adsorbate-free Mo(110), loss peak (mostly the wag of CH2 bonded to C and three Mo) in the infrared difference spectrum (after less before, reacting groups only, field normal to the surface, 20 cm-1 line width) of the step Et* → CH2=CH2* + H* (earlier: Et is adsorbed alone), slab model with a cell area of 1.1 nm² by r2SCAN+rVV10 (remark: not checked against measurements; the product may have lower forms) → IR intensity loss per cell (equivalent single line of the same peak height) 1.4 km/mol
α-cristobalite SiO2(101) with 4.9 single silanols per nm², loss peak (mostly the C-H stretch of CH bonded to two C and Ru) in the infrared difference spectrum (after less before, reacting groups only, field normal to the surface, 20 cm-1 line width) of the step O-Ru(C5H5)(CO)2* + H2O → O-Ru(OH)(CO)2* + CpH (earlier: RuCpEt(CO)2 binds at O-H and loses Et as C2H6), 1.6 nm² cell by r2SCAN+rVV10 (remark: not checked against measurements; the product may have lower forms) → IR intensity loss per cell (equivalent single line of the same peak height) 6.5 km/mol
a-InGaZnO4 with 6.9 surface OH sites per nm², loss peak (mostly the O-H stretch of OH bonded to Ga) in the infrared difference spectrum (after less before, reacting groups only, field normal to the surface, 20 cm-1 line width) of the step O-ZrCl3* + H2O → O-ZrCl2(OH)* + HCl (earlier: ZrCl4 binds at O-H and loses Cl as HCl), slab model with a cell area of 1.2 nm² by r2SCAN+rVV10 (remark: not checked against measurements; one small patch, and a learned potential made the glass; other bonds also changed, which the equation doesn't show; the product may have lower forms) → IR intensity loss per cell (equivalent single line of the same peak height) 9.4 km/mol
bare Rh(111), loss peak (mostly the umbrella of CH3 bonded to C) in the infrared difference spectrum (after less before, reacting groups only, field normal to the surface, 20 cm-1 line width) of the step Et* + H* → C2H6 (earlier: C2H6 dissociates at a bond to H), 1.0 nm² cell by r2SCAN+rVV10 (remark: not checked against measurements; the product may have lower forms) → IR intensity loss per cell (equivalent single line of the same peak height) 2.9 km/mol